Computed values

We ran r²SCAN+U on trirutile VTa2O6 (temperature: 300, grain: 50) and found that its r2SCAN+U BTE 4ph share of heat-carrying phonon scattering at T = 300 K is 10.8 %, its phonon mean free path at 50% cumulative lattice thermal conductivity at 300 K (BTE, r2SCAN+U) is 43.2 nm and its ratio of polycrystalline (50 nm grains) to single-crystal lattice thermal conductivity at 300 K in r2SCAN+U is 54 %.
When BeZn8As6 (space group Cmm2) (temperature: 300) is calculated with HSE, the mean lattice contribution to the thermal conductivity at 300 K with all elements monoisotopic (Boltzmann equation, HSE06) is 1.61 W m⁻¹ K⁻¹, the 4-phonon scattering normalised by total scattering for heat-transporting modes at 300 K (phonon Boltzmann equation, HSE06 hybrid DFT) is 7.6 % and the Λ at κ_cum/κL = 0.5 (HSE06 phonon BTE, 300 K) is 33.7 nm.
We ran r²SCAN, at 300 K with vibrations on InSc2S4 (space group No. 227) and found that its r2SCAN volume at 300 K including vibrational effects is 22.97 Å³ per atom.
When AgCu5O3 (space group P-3m1) (temperature: 600, bands: hse06, carriers: holes, doping: 19) is calculated with phonons at Γ and the response to a field (r²SCAN), the DC dielectric constant specified in the AMSET settings is 9.7 and the effective POP energy is 19 meV.